DFT results

Ba₂ZnN₂(001)/AgLaOS(001) by r²SCAN+rVV10 with HSE06 band edges -> valence-band edge of Ba₂ZnN₂ above that of AgLaOS 0.989 eV, conduction-band edge of Ba₂ZnN₂ above that of AgLaOS -0.221 eV
YCuS₂(100)/zinc telluride (100) by r²SCAN+rVV10 with HSE06 band edges -> valence-band edge of YCuS₂ above that of ZnTe -1.25 eV, conduction-band edge of YCuS₂ above that of ZnTe -0.629 eV
R-3m Bi2Te2S(0001) on Cmcm Ta3N5(001) by r²SCAN+rVV10 with HSE06 band edges -> valence-band edge of Bi₂Te₂S above that of Ta₃N₅ -0.259 eV, conduction-band edge of Bi₂Te₂S above that of Ta₃N₅ -2.26 eV
tungsten disulfide (0001)/InGaAs₂(112) [zincblende (110)] by r²SCAN+rVV10 with HSE06 band edges -> valence-band edge of WS₂ above that of InGaAs₂ -0.411 eV, conduction-band edge of WS₂ above that of InGaAs₂ 0.534 eV
magnesium aluminate (110)/zinc selenide (110) by r²SCAN+rVV10 with HSE06 band edges -> valence-band edge of MgAl₂O₄ above that of ZnSe -2.79 eV, conduction-band edge of MgAl₂O₄ above that of ZnSe 2.14 eV
lanthanum oxyorthosilicate (010)/boron arsenate (100) by r²SCAN+rVV10 with HSE06 band edges -> valence-band edge of La₂SiO₅ above that of BAsO₄ 3.15 eV, conduction-band edge of La₂SiO₅ above that of BAsO₄ 2.64 eV
silicon(111)/zirconium silicate (100) by r²SCAN+rVV10 with HSE06 band edges -> valence-band edge of Si above that of ZrSiO₄ 4.76 eV, conduction-band edge of Si above that of ZrSiO₄ -0.615 eV
Rb₂PtC₂(112̄0)/rhombohedral alumina(011̄2) by r²SCAN+rVV10 with HSE06 band edges -> valence-band edge of Rb₂PtC₂ above that of Al₂O₃ 3.34 eV, conduction-band edge of Rb₂PtC₂ above that of Al₂O₃ -3.37 eV